P-site-doped InP (F-43m) with 6.1×10²⁰ Cl atoms per cm³ (3.12% of that sublattice), periodic array of neutral dopants, at the undoped r2SCAN+rVV10 lattice, site symmetry m, no spin-orbit coupling | r2SCAN (remark: not checked against measurements; the host is distorted throughout the cell) | calculated mean in-gap impurity-band position ⟨EIB⟩ − E_VBM 0.21 eV | calculated in-gap impurity band minimum (energy above the VBM) 0.14 eV | calculated energy above the VBM of the top of the impurity band in the bandgap 0.25 eV | occupied fraction of the impurity-derived gap states 100 % | percentage chlorine character of the dopant-induced band in the gap 9 % | contribution from the neighbours of Cl to the impurity band in the band gap 34 %